With HSE06, we obtain for Ga incorporated on the P sublattice (Ga_P) in zinc-blende indium phosphide (F-43m) (ground-state configuration in each charge state) a change in charged-state formation energy at E_F = VBM, q = -1, hydrostatic ΔV/V = -1.5% of 66 meV, a change in charged-state formation energy at E_F = VBM, q = -1, hydrostatic ΔV/V = +1.5% of -69 meV, a ΔE_f at -2% biaxial strain in the (001) plane, lowest-energy defect orientation, q = -1, E_F = E_VBM of -72 meV, a ΔE_f at +2% biaxial strain in the (001) plane, lowest-energy defect orientation, q = -1, E_F = E_VBM of -298 meV, a change in defect formation energy at -1% strain under uniaxial stress along [110] for charge state -1, most favorable orientation, Fermi level at the VBM of -83 meV and a change in defect formation energy at +1% strain under uniaxial stress along [110] for charge state -1, most favorable orientation, Fermi level at the VBM of -72 meV.
With HSE06, we obtain for the Ge–Ca complex (Ge_Al–Ca_Al) in α-aluminum oxide (ground-state configuration in each charge state) (remark: the supercell may bias an open shell's anisotropy; not checked against measurements) a change in charged-state formation energy at E_F = VBM, q = +1, hydrostatic ΔV/V = -1.5% of 332 meV, a change in charged-state formation energy at E_F = VBM, q = +1, hydrostatic ΔV/V = +1.5% of -326 meV, a change in defect formation energy at -2% biaxial strain in the (001) plane for charge state +1, with the Fermi level at the VBM of 833 meV, a change in defect formation energy at +2% biaxial strain in the (001) plane for charge state +1, with the Fermi level at the VBM of -600 meV, a change in defect formation energy at -1% strain under uniaxial stress along [100] for charge state +1, most favorable orientation, Fermi level at the VBM of 124 meV and a change in defect formation energy at +1% strain under uniaxial stress along [100] for charge state +1, most favorable orientation, Fermi level at the VBM of -138 meV.
With HSE06, we obtain for Sb incorporated on the Ga sublattice (Sb_Ga) in zinc-blende gallium phosphide (F-43m) (ground-state configuration in each charge state) (remark: not checked against measurements) a change in charged-state formation energy at E_F = VBM, q = +1, hydrostatic ΔV/V = -1.5% of 128 meV, a change in charged-state formation energy at E_F = VBM, q = +1, hydrostatic ΔV/V = +1.5% of -124 meV, a change in defect formation energy at -2% biaxial strain in the (001) plane for charge state +1, with the Fermi level at the VBM of 263 meV, a change in defect formation energy at +2% biaxial strain in the (001) plane for charge state +1, with the Fermi level at the VBM of -64 meV, a ΔE_f (q = +1, E_F = E_VBM) at -1% strain under uniaxial stress along [110] of 96 meV and a ΔE_f (q = +1, E_F = E_VBM) at +1% strain under uniaxial stress along [110] of -30 meV.
Calculations on the Ga–Be complex (Ga_Si–Be_Si) in 4H-silicon carbide (ground-state configuration in each charge state) with HSE06 (remark: the spin is unsure; not checked against measurements) yield a hydrostatic strain-induced shift in formation energy for charge state q = 0 at ΔV/V = -1.5% of 73 meV, a hydrostatic strain-induced shift in formation energy for charge state q = 0 at ΔV/V = +1.5% of -80 meV, a formation energy at -2% (001) biaxial strain relative to the unstrained crystal, q = 0 of -97 meV, a formation energy at +2% (001) biaxial strain relative to the unstrained crystal, q = 0 of -110 meV, an E_form(ε = -1%) − E_form(ε = 0), uniaxial σ ∥ [100], q = 0, lowest-energy orientation of -92 meV and an E_form(ε = +1%) − E_form(ε = 0), uniaxial σ ∥ [100], q = 0, lowest-energy orientation of -57 meV.
With HSE06, we obtain for the vacancy–Si complex (V_As–Si_Ga) in ZB gallium arsenide (ground-state configuration in each charge state) (remark: the pair may not be bound) a change in charged-state formation energy at E_F = VBM, q = +2, hydrostatic ΔV/V = -1.5% of 24 meV, a change in charged-state formation energy at E_F = VBM, q = +2, hydrostatic ΔV/V = +1.5% of -38 meV, a ΔE_f at -2% biaxial strain in the (001) plane, lowest-energy defect orientation, q = +2, E_F = E_VBM of 154 meV, a ΔE_f at +2% biaxial strain in the (001) plane, lowest-energy defect orientation, q = +2, E_F = E_VBM of 184 meV, a change in defect formation energy at -1% strain under uniaxial stress along [110] for charge state +2, most favorable orientation, Fermi level at the VBM of 121 meV and a change in defect formation energy at +1% strain under uniaxial stress along [110] for charge state +2, most favorable orientation, Fermi level at the VBM of 46 meV.
Calculations on Hf on La's site next to Y on La's site in hexagonal La2O3 (P-3m1) (in its lowest form at each charge) with HSE06 (remark: not checked against measurements) yield a change in charged-state formation energy at E_F = VBM, q = +1, hydrostatic ΔV/V = -1.5% of -104 meV, a change in charged-state formation energy at E_F = VBM, q = +1, hydrostatic ΔV/V = +1.5% of 83 meV, a change in defect formation energy at -2% biaxial strain in the (001) plane for charge state +1, with the Fermi level at the VBM of -425 meV, a change in defect formation energy at +2% biaxial strain in the (001) plane for charge state +1, with the Fermi level at the VBM of 365 meV, a change in defect formation energy at -1% strain under uniaxial stress along [100] for charge state +1, most favorable orientation, Fermi level at the VBM of -16 meV and a change in defect formation energy at +1% strain under uniaxial stress along [100] for charge state +1, most favorable orientation, Fermi level at the VBM of 30 meV.
With HSE06, we obtain for O on As's site next to Si on Al's site in zinc-blende AlAs (F-43m) (in its lowest form at each charge) (remark: the pair may not be bound; not checked against measurements) a change in charged-state formation energy at E_F = VBM, q = +2, hydrostatic ΔV/V = -1.5% of -53 meV, a change in charged-state formation energy at E_F = VBM, q = +2, hydrostatic ΔV/V = +1.5% of 41 meV, a ΔE_f at -2% biaxial strain in the (001) plane, lowest-energy defect orientation, q = +2, E_F = E_VBM of -103 meV, a ΔE_f at +2% biaxial strain in the (001) plane, lowest-energy defect orientation, q = +2, E_F = E_VBM of 211 meV, a change in defect formation energy at -1% strain under uniaxial stress along [110] for charge state +2, most favorable orientation, Fermi level at the VBM of 10 meV and a change in defect formation energy at +1% strain under uniaxial stress along [110] for charge state +2, most favorable orientation, Fermi level at the VBM of 43 meV.
With HSE06, we obtain for the Sr–F complex (Sr_Hf–F_O) in ordered Hf0.5Zr0.5O2 (Pc) (ordered phase of the alloy, minimum-energy defect configuration at each q) (remark: unreliable, as a carrier is only weakly bound; not checked against measurements) a change in charged-state formation energy at E_F = VBM, q = -3, hydrostatic ΔV/V = -1.5% of 325 meV, a change in charged-state formation energy at E_F = VBM, q = -3, hydrostatic ΔV/V = +1.5% of -319 meV, a change in defect formation energy at -2% biaxial strain in the (001) plane for charge state -3, with the Fermi level at the VBM of 248 meV, a change in defect formation energy at +2% biaxial strain in the (001) plane for charge state -3, with the Fermi level at the VBM of -318 meV, a ΔE_f (q = -3, E_F = E_VBM) at -1% strain under uniaxial stress along [100] of -3 meV and a ΔE_f (q = -3, E_F = E_VBM) at +1% strain under uniaxial stress along [100] of -7 meV.
Calculations on the H–Ge complex (H_i–Ge_Y) in cubic yttria (Ia-3) (ground-state configuration in each charge state) with HSE06 (remark: not checked against measurements) yield a change in charged-state formation energy at E_F = VBM, q = +2, hydrostatic ΔV/V = -1.5% of -98 meV, a change in charged-state formation energy at E_F = VBM, q = +2, hydrostatic ΔV/V = +1.5% of 79 meV, a ΔE_f at -2% biaxial strain in the (001) plane, lowest-energy defect orientation, q = +2, E_F = E_VBM of -153 meV, a ΔE_f at +2% biaxial strain in the (001) plane, lowest-energy defect orientation, q = +2, E_F = E_VBM of 117 meV, a change in defect formation energy at -1% strain under uniaxial stress along [110] for charge state +2, most favorable orientation, Fermi level at the VBM of -39 meV and a change in defect formation energy at +1% strain under uniaxial stress along [110] for charge state +2, most favorable orientation, Fermi level at the VBM of 2 meV.
Calculations on the Ge–Ga complex (Ge_Zr–Ga_Zr) in monoclinic zirconium dioxide (P2_1/c) (ground-state configuration in each charge state) with HSE06 (remark: not checked against measurements) yield a change in charged-state formation energy at E_F = VBM, q = -1, hydrostatic ΔV/V = -1.5% of -78 meV, a change in charged-state formation energy at E_F = VBM, q = -1, hydrostatic ΔV/V = +1.5% of 88 meV, a change in defect formation energy at -2% biaxial strain in the (001) plane for charge state -1, with the Fermi level at the VBM of -543 meV, a change in defect formation energy at +2% biaxial strain in the (001) plane for charge state -1, with the Fermi level at the VBM of 340 meV, a ΔE_f (q = -1, E_F = E_VBM) at -1% strain under uniaxial stress along [100] of -17 meV and a ΔE_f (q = -1, E_F = E_VBM) at +1% strain under uniaxial stress along [100] of 23 meV.
Calculations on the W–Ba complex (W_Hf–Ba_Hf) in monoclinic hafnia (P2_1/c) (ground-state configuration in each charge state) with HSE06 (remark: the supercell may bias an open shell's anisotropy; not checked against measurements) yield a change in charged-state formation energy at E_F = VBM, q = -2, hydrostatic ΔV/V = -1.5% of 382 meV, a change in charged-state formation energy at E_F = VBM, q = -2, hydrostatic ΔV/V = +1.5% of -358 meV, a change in defect formation energy at +2% biaxial strain in the (001) plane for charge state -2, with the Fermi level at the VBM of -706 meV, a ΔE_f (q = -2, E_F = E_VBM) at -1% strain under uniaxial stress along [100] of 178 meV and a ΔE_f (q = -2, E_F = E_VBM) at +1% strain under uniaxial stress along [100] of -188 meV.
Calculations on N on O's site next to Zn on Ga's site in β-Ga2O3 (C2/m) (in its lowest form at each charge) with HSE06 (remark: the pair may not be bound; the supercell may bias an open shell's anisotropy; not checked against measurements) yield a change in charged-state formation energy at E_F = VBM, q = -1, hydrostatic ΔV/V = -1.5% of 103 meV, a change in charged-state formation energy at E_F = VBM, q = -1, hydrostatic ΔV/V = +1.5% of -104 meV, a change in defect formation energy at -2% biaxial strain in the (001) plane for charge state -1, with the Fermi level at the VBM of 243 meV, a change in defect formation energy at +2% biaxial strain in the (001) plane for charge state -1, with the Fermi level at the VBM of -382 meV, a ΔE_f (q = -1, E_F = E_VBM) at -1% strain under uniaxial stress along [100] of 28 meV and a ΔE_f (q = -1, E_F = E_VBM) at +1% strain under uniaxial stress along [100] of -31 meV.